Q: What does ωB97M-V//ωB97X-D3(BJ) give for the gas-phase dissociation AlMe(hfac) → AlMe + hfac (hfac: hexafluoroacetylacetonato) (remark: not checked against measurements)?
A: The bond dissociation energy at 0 K is 5.22 eV.